| crystal | symmetry | functional | result |
|---|---|---|---|
| Nb$_6$Cu$_7$ | R-3m, No. 166 | DFT-r2SCAN | electrons per atom (filled shells, Nb 4d) 4.4; band centre from the Fermi level (filled shells, Nb 4d) -2.00 eV; electrons per atom (filled shells, Cu 3d) 9.6; band centre from the Fermi level (filled shells, Cu 3d) -3.31 eV |
| Ba3In2PaO9 | P-3m1 | DFT-r2SCAN | electrons per atom (filled shells, Ba 5p) 5.9; band centre from the Fermi level (filled shells, Ba 5p) -10.95 eV; electrons per atom (filled shells, In 5s) 0.5; band centre from the Fermi level (filled shells, In 5s) -4.88 eV; electrons per atom (filled shells, In 5p) 0.7; band centre from the Fermi level (filled shells, In 5p) -2.98 eV |
| LaCu$_4$Ag | F-43m, No. 216 | DFT-r2SCAN | electrons per atom (filled shells, La 5d) 2.9; band centre from the Fermi level (filled shells, La 5d) -2.63 eV; electrons per atom (filled shells, La 4f) 0.2; band centre from the Fermi level (filled shells, La 4f) -2.42 eV; electrons per atom (filled shells, Cu 3d) 9.7; band centre from the Fermi level (filled shells, Cu 3d) -3.01 eV |
| Y$_3$Mg$_3$IrCuZn | P-6, No. 174 | DFT-r2SCAN | electrons per atom (filled shells, Y 4d) 2.4; band centre from the Fermi level (filled shells, Y 4d) -1.87 eV; electrons per atom (filled shells, Ir 5d) 8.3; band centre from the Fermi level (filled shells, Ir 5d) -2.57 eV; electrons per atom (filled shells, Cu 3d) 9.8; band centre from the Fermi level (filled shells, Cu 3d) -3.16 eV |
| Ce4MoO10 | R-3m | r2SCAN+U | electrons per atom (filled shells, O 2p) 4.7; band centre from the valence band top (filled shells, O 2p) -3.03 eV |
| MgIn$_4$Sn$_5$ | P4/mmm, No. 123 | DFT-r2SCAN | electrons per atom (filled shells, Sn 5p) 2.5; band centre from the Fermi level (filled shells, Sn 5p) -3.01 eV |
| BiCrO$_3$ | P2$_1$/c, No. 14 | r2SCAN+U | electrons per atom (filled shells, Bi 6s) 1.7; band centre from the valence band top (filled shells, Bi 6s) -9.31 eV; electrons per atom (filled shells, Bi 6p) 1.4; band centre from the valence band top (filled shells, Bi 6p) -4.47 eV; electrons per atom (filled shells, Cr 3d) 4.1; band centre from the valence band top (filled shells, Cr 3d) -2.36 eV |
| NbNiSn | P63/mmc | DFT-r2SCAN | electrons per atom (filled shells, Sn 5p) 3.0; band centre from the Fermi level (filled shells, Sn 5p) -3.87 eV |
| Mg$_2$RhAg | P4/mmm, No. 123 | DFT-r2SCAN | electrons per atom (filled shells, Rh 4d) 8.9; band centre from the Fermi level (filled shells, Rh 4d) -2.05 eV; electrons per atom (filled shells, Ag 4d) 9.9; band centre from the Fermi level (filled shells, Ag 4d) -5.39 eV |
| Rb$_2$PaF$_6$ | P4$_2$/mnm, No. 136 | DFT-r2SCAN | electrons per atom (filled shells, Rb 4p) 6.0; band centre from the valence band top (filled shells, Rb 4p) -12.04 eV; electrons per atom (filled shells, Pa 6d) 1.1; band centre from the valence band top (filled shells, Pa 6d) -7.12 eV; electrons per atom (filled shells, Pa 5f) 1.7; band centre from the valence band top (filled shells, Pa 5f) -2.59 eV |
| Ti4NiRu3 | Pmmm | DFT-r2SCAN | electrons per atom (filled shells, Ti 3d) 2.8; band centre from the Fermi level (filled shells, Ti 3d) -2.59 eV; electrons per atom (filled shells, Ni 3d) 8.7; band centre from the Fermi level (filled shells, Ni 3d) -2.73 eV; electrons per atom (filled shells, Ru 4d) 7.4; band centre from the Fermi level (filled shells, Ru 4d) -3.07 eV |
| BaMgSbF | P4/nmm, No. 129 | r2SCAN+rVV10 | electrons per atom (filled shells, Ba 5p) 6.0; band centre from the valence band top (filled shells, Ba 5p) -13.05 eV; electrons per atom (filled shells, Sb 5s) 1.8; band centre from the valence band top (filled shells, Sb 5s) -8.50 eV; electrons per atom (filled shells, Sb 5p) 4.9; band centre from the valence band top (filled shells, Sb 5p) -1.50 eV |
| Ba$_2$PtSbN | P4/mmm, No. 123 | r2SCAN+rVV10 | electrons per atom (filled shells, Ba 5p) 6.0; band centre from the Fermi level (filled shells, Ba 5p) -13.65 eV; electrons per atom (filled shells, Pt 5d) 8.5; band centre from the Fermi level (filled shells, Pt 5d) -3.74 eV; electrons per atom (filled shells, Sb 5s) 1.8; band centre from the Fermi level (filled shells, Sb 5s) -8.36 eV |
| HfTi4Se8 | R-3m | DFT-r2SCAN | electrons per atom (filled shells, Hf 5d) 2.9; electrons per atom (filled shells, Ti 3d) 2.8; band centre from the Fermi level (filled shells, Ti 3d) -2.74 eV; electrons per atom (filled shells, Se 4p) 4.6; band centre from the Fermi level (filled shells, Se 4p) -3.74 eV |
| Au3Bi2Sb | Cmcm | r2SCAN+rVV10 | electrons per atom (filled shells, Sb 5s) 1.9; band centre from the Fermi level (filled shells, Sb 5s) -9.45 eV; electrons per atom (filled shells, Sb 5p) 3.4; band centre from the Fermi level (filled shells, Sb 5p) -3.63 eV |
| Pd$_4$Cu$_3$Bi | P4/mmm, No. 123 | DFT-r2SCAN | electrons per atom (filled shells, Bi 6p) 3.2; band centre from the Fermi level (filled shells, Bi 6p) -4.56 eV |